Simulation summary

PET-OMat-S (machine-learned potential) predicts that Ga3AlN4 (space group R3m) (+1.6% uniaxial strain along [11-20]) has a lowest optical phonon at the zone centre (negative if imaginary) of 104.2 cm⁻¹.
r2SCAN gives ordered Fr3SeI0.5Br0.5 (space group P-6m2) (+2% biaxial strain in the (0001) plane) (remark: doubtful: two programs disagree under PBEsol) a lattice constant c of 8.942 Å and a strain normal to the (0001) plane of -1.338 %.
MACE-MPA-0 (machine-learned potential) gives Zn3STe2 (space group C222) a volume of 24 Å³ per atom.
PBEsol+D3 gives BeCdHgSe3 (space group Cm) a calculated smallest direct gap of 0.459 eV.